Computed values

NbV<sub>2</sub>Ru<sub>6</sub>Zn<sub>3</sub> [Immm, #71] by r²SCAN => bulk modulus K 244 GPa
Nb2WMo6 [C2/m] by GGA-PBEsol => bulk modulus K 264 GPa